Calculated properties

Ba2AuTe2F2 (P-4m2) by r²SCAN+rVV10 => Te 5p PDOS per atom integrated over occupied states 4.8, normalized first moment of the occupied Te 5p projected density of states about E_F -1.97 eV, F 2p PDOS per atom integrated over occupied states 5.7, normalized first moment of the occupied F 2p projected density of states about E_F -5.07 eV
O19 Re4 Sr7 (C2/m) by HSE06 hybrid DFT => computed E_g 1.12 eV
Y4CuSe2S (P2/m) by r2SCAN meta-GGA => S 3p PDOS per atom integrated over occupied states 4.7, normalized first moment of the occupied S 3p projected density of states about E_F -5.09 eV
Mo14 Ta1 V1 (Cmmm) by r2SCAN meta-GGA => mean Bader effective charge Q_B of Ta 0.58 e, mean Bader effective charge Q_B of V 0.77 e, mean Bader effective charge Q_B of Mo -0.10 e